| Compound | Case | Method | Remark | Minimum Co–Co distance within the cluster [angstrom] | Shortest distance to a surface F atom [angstrom] | Total Bader charge of the cluster [e] | sum of the Hirshfeld spin moments of the cluster atoms [μB] | E_adh (vs. isolated cluster at its as-adsorbed geometry, positive if bound) [eV] |
|---|---|---|---|---|---|---|---|---|
| Co_2 on TiN(111) whose next N layer is fully replaced by F | lowest-energy 3D or upright configuration | r2SCAN+rVV10 | an idealized termination | 2.14 | 2.18 | 0.52 | 4.5 | 0.76 |